DFT (r2SCAN) run on Na2MgPt3 (space group R-3m) finished: ΔE_f = -0.53 eV per atom